First-principles data

Calculations on As on Si's site next to Ge on Si's site in α-quartz SiO2 (space group P3221) (charge 0, spin 1/2, about C1 symmetry, nucleus: O with 2 Si at 1.60 Å, 4.22 Å from the atom with the most spin) with HSE06 hybrid DFT (remark: this charge is never the stable one) yield a principal ¹⁷O hyperfine value (smallest in size) of -4.38 MHz, a principal ¹⁷O hyperfine value (middle in size) of -4.52 MHz, a principal ¹⁷O hyperfine value (largest in size) of -10.5 MHz and a core-polarization part of the isotropic ¹⁷O hyperfine coupling of 1.44 MHz.